Computed values

Task: estimate the transition-state theory on r2SCAN+rVV10 (no better than guessing on published processes) result for the initial uptake of bis(2,4-dimethylpentadienyl)ruthenium with no inhibitor on clean W(110) vs. amorphous SiO2 with 4.1 OH/nm² (precursor at 10 Pa) (remark: this method missed its lab check on sticking probabilities; first steps on ideal surfaces, not a film's selectivity; one patch of a glass that a learned potential made; the slab has a lower form; this approach missed its lab check on selectivity; uptake on SiO2 is rough; uptake on W(110) may be too high).
Answer: log10 of the uptake rate on W(110) over that on SiO2 (150 °C) 9.6, log10 of the uptake rate on W(110) over that on SiO2 (250 °C) 7.8 and log10 of the uptake rate on W(110) over that on SiO2 (350 °C) 7.3